Compound & Symmetry & Case & Functional & Remark & Substitutional energy [eV] \\
\hline
vacancy-ordered double perovskite Cs2TeBr6 & Fm-3m & S substituting for Br, 1 in 24 & r2SCAN meta-GGA & - & 2.2 \\
AlB2 & P-3m1, #164 & Re at the Al position, 1 of 18 replaced & SevenNet-l3i5 (machine-learned potential) & - & 0.4 \\
Ba6Ag5Ga & C2/m, #12 & In at the Ag position (site 3 of 3), 1 of 10 replaced & r2SCAN+SOC & doubtful: it includes the strain energy of another functional's geometry & -0.6 \\
TaMoN & P4/nmm, #129 & vanadium at the Ta position, 1 of 8 replaced & r2SCAN meta-GGA & - & 0.4 \\